DFT results

formula, space group, system, method, result
MnFeAl, P4/nmm, -, PET-OMat-S (machine-learned potential), ΔH_f -0.25 eV/atom
RbScTe2, P63/mmc, +0.8% biaxial strain in the (0001) plane, LDA, atomic volume 31.6 A^3/atom
aluminum orthoniobate, I4_1md, -, PET-MAD-S 1.6 (machine-learned potential), atomic volume 10.3 A^3/atom
CsSnSb, R3m, cell parameters taken from RbSnSb, HSE06, calculated band gap 0.68 eV